Calculated properties

1. cubic BN (boron nitride) in F-43m, H(N), neutral, H relaxed off-center: PBEsol (remark: from a small supercell, whose images affect the defect strongly; rough, as a distortion around the defect is nearly unstable) H–B stretching force constant for the nearest B among the neighbors of H and of its initial site 27.8 eV/Å², k_stretch(H–B) for the 2nd–4th closest B to H among those adjacent to it or to its initial site 0.9 eV/Å²